First-principles data

Sb on ZnSe(001)
functional: r²SCAN with HSE06 band edges
remark: this method failed a lab check: a barrier's change between two contacts on one III–V crystal; this method failed a lab check: a barrier's change between two nitrides or other such compounds on Si or Ge
electron barrier: 1.32 eV
hole barrier: 0.969 eV
experimental value: Sb on ZnSe: Schottky barrier for electrons 1.34 eV (300 K, n-type; average where reported values spread)

amorphous Mg2Ta2O7 on GaN
functional: r²SCAN with hybrid band edges
remark: a learned potential made the glass
hole barrier: 1.47 eV

strontium oxide (100) [Fm-3m]/RbDyO2(10-14) [R-3m] heterostructure
functional: r²SCAN+rVV10 with HSE06 band edges
remark: 4f levels left out
valence offset (film less substrate): -0.0877 eV
conduction offset (film less substrate): -0.350 eV

Nb3Te4(10-10) [P63/m]/molybdenum(110) [Im-3m]
functional: r²SCAN+rVV10
work of separation: 2.23 J/m²
shortest distance across: 2.54 Å
contact potential: -1.04 eV